DFT results

NaVO2 (P2/c) by PBEsol+DMFT => calculated band gap 0.00 eV